DFT results

Within PBEsol, N in hcp Ru at the symmetric tilt grain boundary with boundary plane (11-23) and rotation axis [1-100] (one solute atom per 0.83 nm²) (remark: the same calculation in r2SCAN missed its lab check) is found to have a minimum segregation energy over all sites, relative to an interstitial site in bulk Ru (negative if bound) of -1.59 eV.

A surface Ru atom (bonded to 6 Al and 4 Ru, and to 2 C and Co of the adsorbate; 0.3 Å above the adsorbate-free surface's top heavy atom) beside reacted CoCp2 (split into C10H8Co (on Ru) and 2 × H (on Ru)) on bare (110) face of RuAl (coverage 1.00 per nm²) was studied in r2SCAN ΔSCF on r2SCAN+rVV10 geometries (remark: its lab check passed, but had no case like this; other products may be lower), where its Ru 3d5/2 BE shift from the substrate signal equals 0.48 eV, its initial-state component of the Ru 3d5/2 binding energy shift with respect to the substrate line equals 0.54 eV and its Ru 3d5/2 final-state shift vs. the substrate line equals -0.06 eV.